Simulation summary

Compound  Symmetry  System  measured  Method  Remark  Result
zinc-blende GaAs  -  +1.5% uniaxial strain along [001]  -  GFN1-xTB (tight binding)  -  energy relative to the unstrained structure 0.948 meV/atom; stress along the uniaxial loading direction (positive for tension) 0.849 GPa
Sc3Co6AlIn2  C2/m  -  -  LDA  -  density of states within about 0.4 eV of the Fermi energy 0.533 states/eV per atom
L21 TiCu2Al  -  +2% biaxial strain in the (110) plane, other dimensions held  -  HSE06  -  minimum optical phonon frequency ω_min at the Γ point (imaginary modes negative) 128.9 cm^-1
Hf2CrN  P-3m1  -  -  PBEsol+SOC  -  density of states within about 0.4 eV of the Fermi energy 0.645 states/eV per atom; largest single-site spin moment (m_max) 2.072 μ_B; largest absolute orbital contribution to an atom's magnetic moment 0.042 μ_B
SrCo2Ge2  I4/mmm  -  -  HSEsol  -  minimum optical phonon frequency ω_min at the Γ point (imaginary modes negative) 148.4 cm^-1
RbIrSe2  R-3m  -  -  LDA  -  average electron effective mass 0.27 m₀
ZrHfGe2Sb2  P4mm  -  -  PBEsol  -  density of states within about 0.2 eV of the Fermi energy 0.338 states/eV per atom; Hill-averaged shear modulus G_H 84.04 GPa; isotropic Young's modulus in the Voigt–Reuss–Hill (VRH) scheme 201.2 GPa; elastic stiffness c11 193.5 GPa; elastic stiffness c12 70.54 GPa; elastic stiffness c13 61.45 GPa
TeSe2  C2  -  -  r2SCAN+rVV10  doubtful: it relaxed to a cell whose proportions differ from the given one's by over 8%  calculated minimum direct band gap 0.819 eV
LaSc3Se4O4  C2  -  -  r2SCAN  doubtful: the cell and its end members may not have kept one structure  energy of mixing ΔE_mix (reference states: ScSeO and LaSeO, both in space group Cmce) 29.42 meV/atom
Cd4Zn2Se3STe2  C2  -  -  GW (G0W0@r2SCAN)  -  calculated E_g 1.5 eV
CsCdAs  P4/nmm  -  -  r2SCAN+SOC  -  calculated E_g 0.4 eV
Pb2FeNbO6  P4/mmm  -  PbFe0.5Nb0.5O3 (alloy, rhombohedral perovskite, R3): ordered moment = 2.55 μB (polycrystal, for Fe, 4.2 K, neutron diffraction)  r2SCAN+rVV10  -  density of states within about 0.2 eV of the Fermi energy 0.117 states/eV per atom; spin polarization around the Fermi energy -57.71 %; largest single-site spin moment (m_max) 3.983 μ_B
Zn4InGaO7  P6_3/mmc  -3.6% biaxial strain in the (11-20) plane, other dimensions held  -  r2SCAN  doubtful: two programs disagree under PBEsol  energy relative to the unstrained structure 37.32 meV/atom
K2GeSeTe  P2_1/m  -  -  HSE06  -  calculated E_g 1.3 eV
Cs2SeI4  I4/mmm  -1.2% biaxial strain in the (001) plane  -  CHGNet 0.3.0+D3(BJ) (machine-learned potential)  -  minimum optical phonon frequency ω_min at the Γ point (imaginary modes negative) -30.46 cm^-1
NaLiCdO2  C2/m  +0.75% biaxial strain in the (001) plane  -  r2SCAN  without LO-TO splitting  highest-frequency Γ mode without LO–TO splitting 556 cm^-1